At the harmonic transition-state theory on rev-vdW-DF2 level, the elementary step *HCOOH → *CHOH + *O on Ir(111) in the presence of 1.9 adsorbed MeCp per nm² (1.61 nm² cell) (remark: this method missed its lab check on clean surfaces' barriers) shows a log10 of the forward rate constant in s⁻¹ (200 °C) of 4.2, a log10 of the forward rate constant in s⁻¹ (300 °C) of 5.6, a log10 of the forward rate constant in s⁻¹ (400 °C) of 6.5 and a log10 of the backward rate constant in s⁻¹ (300 °C, per site at unit coverages) of 7.2.

According to a mean-field microkinetic model on rev-vdW-DF2 (worse than guessing on published processes), thermally driven ALD of copper on copper (111) with Cu(C5H7O2)2, O2 and NH3 dosed in that order (doses: 10 Pa for 2 s then 100 Pa for 10 s then 100 Pa for 10 s, with 5 s purges, acac: acetylacetonate) (remark: this model missed its lab check; the precursor already loosens a ligand as it lands; the model has no sink for the precursor's carbon, so any that stays limits growth; saturation is unsure, as dense layers rebuild the surface; self-limited growth) has a net Cu growth per cycle (200 °C) of 2.4 atoms/nm².

At the r²SCAN+rVV10//rev-vdW-DF2 level, the reaction Mo((CH3)3CNH)((CH3)3CN)N* → Mo((CH3)3CN)2N* + H* on Mo/N-terminated β-Mo2N(001) (remark: the same calculation in rev-vdW-DF2 missed its lab check; the program warned about an electronic state; the barrier may be far too high, as the path may not begin at the reactant's lowest pose) shows an activation barrier from the adsorbed reactant of 1.25 eV.

At the r²SCAN+rVV10//rev-vdW-DF2 level, SiH2I2(ads) → SiHI2(ads) + H(ads) on TaSi2(10-12) (Si termination, Si precoverage 11.8 nm⁻²) (1.53 nm² cell) (remark: the same calculation in rev-vdW-DF2 missed its lab check on clean surfaces' barriers) shows an activation barrier from the adsorbed reactant of 0.42 eV, a reverse activation barrier from the separately adsorbed products of 1.74 eV and an energy of the transition state relative to the gas-phase reactant of -0.25 eV.

At the DD-r²SCAN level, S on O's site in HfZrO4 (Pc) (on the O site with 1 Hf + 2 Zr neighbours at a mean 2.11 Å, net spin 0 μB at charge 0 and 1 μB at charge -1, in a metastable form at charge 0) shows a transition level above valence band (0/-1) of 5.71 eV and a transition level below conduction band (0/-1) of 0.62 eV.

At the rev-vdW-DF2 level, the reaction Ti(N(CH3)2)3(Cp)* → Ti(cyclo[CCHCHCHCH])(N(CH3)2)3* + H* on Si-terminated C54-TiSi2(111) precovered with 8.8 Si per nm² (1.82 nm² cell) (remark: the search may have missed a lower arrangement of the layer; the barrier may be too low, as DFT didn't follow the whole path) shows a C-H distance in the transition state (breaking bond) of 1.42 Å, a magnitude of the transition state's imaginary frequency (rigid slab) of 830 cm-1, a net Bader charge on the adsorbate in the transition state of -0.85 e and a zero-point correction to the forward barrier of -0.20 eV.

According to LAK on r²SCAN geometries, an O atom (of a hydroxyl; neighbours Zn at 2.09 Å (which has 5 O), In at 2.20 Å (6 O), In at 2.29 Å (5 O); H at 0.969 Å; 0.97 Å from the defect) at interstitial H (charge -1; as a hydroxyl; nearest metals Zn at 2.5 Å, In at 2.6 Å, In at 2.8 Å, In at 2.9 Å and In at 3.3 Å) in amorphous mixed oxide of indium, gallium and zinc in the atomic proportions 10:1:1 (remark: such values missed their lab check; a learned potential made the glass; it may ionize in a larger cell; metals trap two of the electrons, and in HSE06 such forms are almost never as stable as charge +1) has a quadrupole coupling C_Q of ¹⁷O of -6.93 MHz and a field-gradient asymmetry η of 0.31.

According to r²SCAN, a substitutional Pt impurity at the Li site (Pt_Li) in ferroelectric LN (remark: the spin is unsure) has a unpaired electrons (charge +5) of 2, a unpaired electrons (charge +4) of 1, a unpaired electrons (charge +3) of 0.0, a unpaired electrons (charge +1) of 0.0, a unpaired electrons (charge -1) of 0.0 and a unpaired electrons (charge -2) of 1.

At the r²SCAN+rVV10 level, a C atom (bonded to H, O and 2 C) of intact adsorbed AlMe2(OiPr) on pristine (-111) facet of m-HfO2 (coverage 0.76 per nm²) shows a bond length C-H of 1.11 Å, a bond length C-O of 1.45 Å, a bond length C-C of 1.52 Å and a height above the adsorbate-free surface's top heavy atom of 1.6 Å.

At the HSE06 (partly with r²SCAN force constants) + T-matrix and Boltzmann transport level, a P interstitial (P_i) in zinc-blende aluminium arsenide (charge -1, no free-carrier scattering, 1e20 defects/cm³) (remark: the same calculation in r2SCAN missed its lab check on dopants that give free carriers; the defect's scattering is probably a little low; from a small supercell, whose images affect the defect strongly) shows a mean phonon-defect scattering rate (0.5 THz) of 0.079 ns⁻¹, a mean phonon-defect scattering rate (1 THz) of 1.8 ns⁻¹, a mean phonon-defect scattering rate (1.5 THz) of 19 ns⁻¹, a mean phonon-defect scattering rate (2 THz) of 120 ns⁻¹, a mean phonon-defect scattering rate (3 THz) of 91 ns⁻¹ and a mean phonon-defect scattering rate (4 THz) of 74 ns⁻¹.

At the r²SCAN+rVV10 level, the reaction Si-O + H2S → Si-SH + H-O of one molecule with one Si-O bond in porous OSG low-k dielectric (SiCOH) with Si:CH3 = 3:2 (represented by Si27C18O45H54) (at one 1.63 Å bond picked for a low transition state, with the attacked Si bonded to 3 O and 1 C, and the leaving O to 2 Si at an angle of 144° to the bond) (remark: this method missed its lab check on reaction energies; the glass is a bond-switching model) shows a reaction energy (from the free gas and the empty glass, negative if favourable) of 0.33 eV.

According to BEEF-vdW on rescaled rev-vdW-DF2 geometries, N absorbed interstitially just beneath the RuAl(110) surface with Al/Ru termination (the most weakly bound atom of an adsorbed layer of 5.3 N atoms/nm² (4 per cell), with the others left on the surface, most stable site up to 2.15 Å deep) (remark: the same calculation in rev-vdW-DF2 missed its lab check on pure metals) has an energy relative to N on the surface of 0.99 eV.

According to HSE06 on r²SCAN geometries, an O atom (bonded to 2 In, 1 Ga and 1 Zn; 2.85 Å from the defect) at an O vacancy with one H 2.3 Å away (charge -1; as H on metal; the missing O was bonded to 2 In and 1 Zn; the metals nearest to the vacant site are In at 1.6 Å, In at 1.8 Å, Zn at 2.3 Å, Zn at 2.8 Å and Zn at 3.3 Å) in amorphous mixed oxide of indium, gallium and zinc in the atomic proportions 2:1:2 (remark: such values missed their lab check; a learned potential made the glass; metals trap two of the electrons, and in HSE06 such forms are almost never as stable as charge +1) has a quadrupole coupling C_Q of ¹⁷O of 2.51 MHz.

According to rev-vdW-DF2, an ordered monolayer of the sulfonic acid C18H38O3S (R-SO3H → RSO3* + H*, R = octadecyl, H* on a surface anion) on bare La2O3(0001) in its hexagonal polymorph (4.99 molecules per nm², 2 per cell) (remark: not checked against measurements; includes a rearrangement of the surface) has a reaction energy per molecule (from the uncoated surface and the gas, negative if favourable) of -3.04 eV and a reaction energy per area (from the uncoated surface and the gas, negative if favourable) of -15.2 eV/nm².

At the r²SCAN level, a substitutional P impurity at the Te site (P_Te) in cubic cadmium(II) telluride (charge -1, atom: Te with 4 Cd at 2.83 to 2.90 Å, 4.6 Å from the defect) shows a Bader charge of Te (ground state) of -0.60 e and a change in the Bader charge of Te (from the perfect crystal) of 0.00 e.

At the HISS level, a substitutional N impurity at the O site (N_O) in anatase titania (I41/amd) (net spin 0 μB at charge +7 and 1 μB at charge +6) (remark: it has rearranged away from the named sites; the same atoms are lower as another defect; one charge is never the lowest (negative U); an unsure charge correction; this method missed its lab check) shows a transition level above valence band (+7/+6) of 2.33 eV and a transition level below conduction band (+7/+6) of 2.14 eV.

At the r²SCAN level, a Zn atom (neighbours O at 1.88, 1.89 and 1.91 Å; nearest metal Zn at 2.87 Å; 2.3 Å from the defect) at an O vacancy holding one H (charge 0; as H on metal; the missing O was bonded to 1 Ga and 2 Zn; nearest metals Ga at 1.9 Å, Zn at 2.0 Å, Zn at 2.3 Å, In at 2.8 Å and Zn at 3.5 Å) in amorphous mixed oxide of indium, gallium and zinc in the atomic proportions 1:1:4 (remark: a learned potential made the glass; it may ionize in a larger cell; this form is never the stable one in HSE06) shows a net s spin on the atom (in its PAW sphere) of 0.003 electrons, a net p spin on the atom (in its PAW sphere) of 0.004 electrons and a net d spin on the atom (in its PAW sphere) of 0.003 electrons.

According to r²SCAN+rVV10, the etch step *RuO + *F → RuOF(g) (the Ru is an adatom, and takes F from the terrace) on Ru(10-10) with 1.1×10¹⁴ cm⁻² F adsorbed on the terrace (0.92 nm² cell) (remark: not checked against measurements; its electronic state is in doubt; r2SCAN+rVV10's magnetism here may be an artefact; the open-shell product is less sure) has an overall barrier (largest rise from any state to a later one, desorption included) of 5.96 eV.

According to r²SCAN, substitutional P (P_Mo) in Mo (molybdenum) (Im-3m) (108-site supercell) has a Bader charge of P of -1.01 e, a shortest P-Mo distance of 2.72 Å, a displacement of P off the lattice site of 0.00 Å, a coordination number of P of 8, a relaxation volume of -3.9 Å³ and an isotropic value of the elastic dipole tensor of -6.7 eV.

According to GGA-PBEsol, wurtzite AlN with Mg on 8.33% of the cation sites and Si on 8.33% of the cation sites ((0001) film at 0% biaxial strain, one quasi-random Al40Mg4Si4N48 cell, uniform polarization reversal through the layered hexagonal structure) (remark: not checked against measurements) has a switching barrier of 382.4 meV per formula unit, an energy of the reversed state relative to the start, with the dopants left in place of 2.0 meV per formula unit and a spontaneous polarization (half the charge switched along c) of 134.0 μC/cm².

According to r²SCAN, a substitutional Fe impurity at the Ga site next to a N vacancy defect (Fe_Ga–v_N) in hexagonal gallium(III) nitride (net spin 4 μB at charge +2 and 5 μB at charge +1) (remark: such values missed their lab check) has an effective phonon energy (charge +2, along the +2/+1 configuration coordinate) of 16 meV, a relaxation energy (charge +1, from the geometry of charge +2) of 0.86 eV, a Huang Rhys factor (charge +1, from the geometry of charge +2) of 36, an effective phonon energy (charge +1, along the +2/+1 configuration coordinate) of 21 meV and an emission width at 0 K (electron capture at charge +2) of 0.38 eV.

At the scalar-relativistic LDA level, the Re + Os system (two neutral atoms in free space) (lowest electronic state found, relative to the separate atoms) (remark: not checked against measurements; lacks spin-orbit coupling, which matters here) shows an interaction energy (1.8 Å apart) of -4.360 eV and an interaction energy (2 Å apart) of -6.395 eV.

At the rev-vdW-DF2 level, O atom on Rh(111) precovered with 2.5 N,N′-dimethylacetamidinate (Me-amd) groups per nm² (1.57 nm² cell, Me-amd: N,N'-dimethylacetamidinate) shows a net Bader charge on the adsorbate of -0.79 e, a work function change on adsorption of 0.04 eV and a highest harmonic wavenumber of the adsorbate of 476 cm-1.

According to HSE06 on r²SCAN geometries, an O atom (neighbours Ga at 1.85 Å (which has 4 O), Ga at 1.87 Å (4 O), In at 2.37 Å (5 O); 2.79 Å from the defect) at an O vacancy (charge +1; the missing O was bonded to 1 In and 2 Ga; nearest metals Ga at 1.6 Å, In at 1.8 Å, Ga at 2.6 Å, Ga at 3.3 Å and In at 3.4 Å) in amorphous ternary oxide containing indium and gallium in a mole ratio of 1 to 2 (remark: not checked against measurements; a learned potential made the glass; this form is never the stable one in HSE06) has an isotropic ¹⁷O hyperfine coupling of -69.8 MHz, a principal ¹⁷O hyperfine value (smallest in size) of -60.2 MHz, a principal ¹⁷O hyperfine value (middle in size) of -60.6 MHz and a principal ¹⁷O hyperfine value (largest in size) of -88.6 MHz.